Computed values

The reaction Sr-O + H2O → Sr-OH + H-O of one molecule with one Sr-O bond in SrTiO3 with an amorphous structure (at one 2.65 Å bond picked as typical, with the attacked Sr bonded to 7 O, and the leaving O to 1 Ti and 3 Sr at angles of 101°, 116° and 125° to the bond, at the transition state) was studied in r²SCAN+rVV10 (remark: a learned potential made the glass; other bonds change too; a higher saddle may lie on the way), where its net charge on the attacked Sr by Bader partitioning equals 1.64 e, its Bader charge q(O) of the leaving atom equals -1.34 e, its q_Bader(O of the molecule) equals -1.36 e and its atoms-in-molecules (AIM) net charge of the transferred hydrogen equals 0.62 e.